Simulation summary

* MoScB$_{4}$ (Pbam): r²SCAN net magnetic moment 0.00 μB per atom
* Co$_{3}$Th (Cmcm): r²SCAN bulk modulus 129 GPa
* MoTa$_{2}$C$_{3}$ (I4/mmm): r²SCAN net magnetic moment 0.00 μB per atom
* CrTlS$_{2}$ (R$\bar{3}$m): r2SCAN+rVV10 (remark: the magnetic order is undecided) net magnetic moment 0.75 μB per atom [measured: CrTlS2 (phase not stated): saturation moment per atom 0.497 μB (powder, 3 K)]
* PbS$_{2}$ (P$\bar{3}$m1): r2SCAN+rVV10 density 6.18 g/cm³, energy above competing phases 359 meV/atom, cohesive energy 3.17 eV/atom
* PdW$_{2}$Ta(210) surface (P4$_{2}$/mmc): r²SCAN surface energy 2.99 J/m²
* RuTm$_{3}$(011) surface (Pnma): r²SCAN surface energy 1.25 J/m²
* CoMn3MoN5 (Cmc21): r²SCAN shear modulus 87 GPa, Young's modulus 230 GPa
* Al$_{12}$Cd$_{4}$BaTeSe$_{8}$S$_{12}$ (Fmm2), neutral Cd vacancy, cadmium chemical potential at its upper limit: r²SCAN formation energy 0.38 eV
* Al2 Bi1 Sb1 (R3m, no. 160): r2SCAN+rVV10 calculated band gap 0.89 eV
* RaCO$_{3}$ (Pmmn): r2SCAN+rVV10 formation energy -2.41 eV per atom
* In$_{2}$Sc$_{2}$CuNa$_{3}$S$_{8}$(001) surface (P2/m), slab: large: the study of adsorption in HSE06+D4 (starting from r2SCAN+rVV10's structures) adsorption energy of CO by HSE06+D4 -0.83 eV
* GeMo$_{2}$O$_{5}$ (C2/c): r2SCAN+U volume 11.3 Å³ per atom
* ZrMg$_{4}$N$_{4}$ (P$\bar{1}$): a search for surface states (r2SCAN) calculated reach of empty surface states into the gap 0.21 eV, calculated reach of filled surface states into the gap 0.04 eV, calculated part of the gap that surface states fill 0.25 eV
* Ag12Ir11AsS24 (P-3m1): r2SCANh net magnetic moment 0.00 μB per atom
* HgMg$_{3}$O$_{2}$F$_{4}$ (C2/m): r²SCAN density 4.36 g/cm³, energy above competing phases 28 meV/atom, cohesive energy 4.43 eV/atom
* Ti$_{2}$BiO$_{4}$ (Cc): r²SCAN density 5.63 g/cm³, energy above competing phases 78 meV/atom, cohesive energy 6.06 eV/atom, states at Fermi level 0.19 per eV per atom
* Zn$_{4}$Ir$_{2}$Ni$_{3}$GeSb (P3m1): r²SCAN bulk modulus 136 GPa
* Cd$_{10}$LaCa$_{11}$As$_{9}$Se$_{9}$ (Cm): r2SCAN+rVV10 calculated band gap 0.86 eV
* MnCo2Si2 (P-3m1): r²SCAN volume 12.2 Å³ per atom
* Ru2Ge3 (P-4c2): HSE calculated band gap 0.78 eV [measured: band gap 0.34 eV (tetragonal (high-temperature), high-temperature phase, from resistivity, resistivity vs temperature)]
* PdPrCsO$_{3}$(001) surface (C2/m): the study of adsorption in HSE06+D4 (starting from r2SCAN's structures) adsorption energy of CO by HSE06+D4 -0.33 eV
* SnHfB (R$\bar{3}$m): r²SCAN volume 16.6 Å³ per atom
* NdNi4In (F-43m): r²SCAN shear modulus 48 GPa, Young's modulus 130 GPa